Computed values

Formula	Symmetry	Method	Net magnetic moment [μB/atom]	experiment
Hg₂U	P6/mmm	r2SCAN	0.00	-
C₃₄H₂₈Cl₄Cu₂N₂O₈	P1̄	r2SCAN+rVV10	0.00	-
CrScNa₂F₈	Cmmm	r2SCAN+U	0.25	-
VFeSb	F-43m	r2SCAN	0.00	-
Sc7In3	Immm	r2SCAN	0.38	-
Mn2AsO6	P321	r2SCAN+U	0.78	-
K4AmNb5O15	C2/m	r2SCAN	0.27	-
PtY₄Se₃	I4/mmm	r2SCAN	0.17	-
Ru₂MgSr₃O₉	P2₁/c	r2SCAN	0.00	-
ScZrFeIr	F-43m	r2SCAN	0.00	-
YMn5Ge3	Cmcm	r2SCAN	0.00	-
ReFeSr₂O₆	C2/m	r2SCAN+U	0.30	ReFeSr2O6 (double perovskite, I4/m): saturation moment per atom 0.27 μB (4.2 K)